[r²SCAN] Ba2SrTi2O7 in I4/mmm, #139: E_f(V_O) at the surface = 5.25 eV
[r²SCAN] KTi6Ru6Al2Bi2 in P-4m2, #115: formation energy = -0.69 eV/atom
[the study of doping limits (r2SCAN, against HSE06's band edges)] zuktamrurite (FeP2): p-type dopability limit above the valence band edge = 0.01 eV, n-type pinning energy below the CBM = -0.88 eV
[r²SCAN] Fe9Sn5 in P-6m2, #187, H in an interstitial position (H(i)): H-induced change in net cell magnetic moment (one atom added) = 0.22 μ_B, net magnetic moment reduction caused by one added H atom = -0.22 μ_B
[r²SCAN] FeNiP6 in Pn-3, interstitial He: binding energy E_b of one inserted He atom = -0.24 eV, ΔV on adding one He atom = 1.0 Å^3, He-induced change in net cell magnetic moment (one atom added) = 0.00 μ_B
[r²SCAN] HgZr4N3 in P63/mmc: volume = 14.6 Å^3/atom
[r²SCAN] Zr2Si2SbTe in P21/m, #11: calculated density = 6.49 g/cm3, decomposition energy (negative if stable) = 74 meV atom⁻¹, crystal binding energy relative to isolated atoms = 4.96 eV/atom, D(E_F) = 0.22 per eV per atom
[r²SCAN] Ca6Au5Sb in Immm, #71: calculated density = 7.64 g/cm3, decomposition energy (negative if stable) = 53 meV atom⁻¹, crystal binding energy relative to isolated atoms = 3.55 eV/atom, D(E_F) = 0.44 per eV per atom
[r²SCAN] ZrMo2C2 in R-3m, #166: shear modulus G = 127 GPa, Young's modulus (Y) = 328 GPa
[r²SCAN] NaNb24C12O8 in P-3m1: formation energy = -1.19 eV/atom
[r2SCAN+rVV10] LaZn2AlSi in Imm2, #44: calculated density = 5.72 g/cm3, decomposition energy (negative if stable) = 1 meV atom⁻¹, crystal binding energy relative to isolated atoms = 3.74 eV/atom, D(E_F) = 0.24 per eV per atom
[r2SCAN+rVV10] AgCuReCl6 in P21, #4: calculated density = 4.73 g/cm3, decomposition energy (negative if stable) = 26 meV atom⁻¹, crystal binding energy relative to isolated atoms = 3.37 eV/atom